{"formula": "LN-type O₃TiZn", "case": "+1.5% strain applied along the [11̄00] axis", "xc": "PET-OMAD-S (machine-learned potential)", "volume [Å³ per atom]": 10.2}
{"formula": "CoFe₃Ni₄Pt₄", "sg": "Pmm2", "case": "+2% strain applied along the [100] axis", "xc": "PBE", "longest distance from Fe to its first shell of neighbours [Å]": 2.736, "mean transverse strain [%]": -0.706}
{"formula": "CuPZr", "sg": "P6̄2m", "xc": "SevenNet-l3i5 (machine-learned potential)", "remark": "without LO-TO splitting", "highest zone-center phonon [cm⁻¹]": 277}
{"formula": "AsZn", "sg": "Pbca", "case": "+1.2% strain applied along the [010] axis", "xc": "PBE", "remark": "doubtful: the k-points may have missed a band edge, or a crossing of bands", "calculated smallest direct gap [eV]": 0.547}